tetragonal Ti2TaGe [P4/mmm], (110) surface plane, 4.7 Å thick film by PET-MAD-S 1.6 (machine-learned potential) => γ_surf 2.0 J/m^2
trigonal Ta3MoGa2C2 [P3m1], (11-20) surface plane, 4.6 Å thick film by HSE06 (remark: doubtful: it includes the strain energy of another functional's geometry) => γ_surf 2.7 J/m^2
cubic LaYInGa [F-43m], (110) surface plane, 10.5 Å thick film by HSE06 (remark: doubtful: it includes the strain energy of another functional's geometry) => γ_surf 0.9 J/m^2
Y3NiAl3Ge2 [P-62m], (10-10) surface, 17.9 Å film by vdW-DF (remark: doubtful: it includes the strain energy of another functional's geometry) => γ_surf 1.0 J/m^2
hexagonal TiPdAl [P63/mmc], (10-10) surface plane, 7.7 Å thick film by MS-B86bl (remark: doubtful: it includes the strain energy of another functional's geometry) => γ_surf 2.0 J/m^2
tetragonal Y5SnSe4 [I4/m], (100) surface plane, 13.7 Å thick film by HSE06 (remark: doubtful: it includes the strain energy of another functional's geometry) => γ_surf 0.8 J/m^2
monoclinic AgCuO2 [P21/c], (010) surface plane, 4.9 Å thick film by LDA (remark: doubtful: it includes the strain energy of another functional's geometry) => γ_surf 1.1 J/m^2
MgNiSi [Pnma], (010) surface, 11.9 Å film by r²SCAN => γ_surf 1.5 J/m^2
rhombohedral Mn3Fe2Co2 [R3m], (11-20) surface plane, 4.8 Å thick film by PBEsol (remark: doubtful) => γ_surf 3.1 J/m^2
orthorhombic Nb5Sn [Cmmm], (100) surface plane, 4.6 Å thick film by HSE03 (remark: doubtful: it includes the strain energy of another functional's geometry) => γ_surf 2.0 J/m^2
Zr6GeSb2 [P-62m], (10-10) surface, 6.5 Å film by PBEsol => γ_surf 1.7 J/m^2
rhombohedral Sc4PdNi3 [R-3m], (10-10) surface plane, 3.9 Å thick film by LDA (remark: doubtful: it includes the strain energy of another functional's geometry) => γ_surf 1.9 J/m^2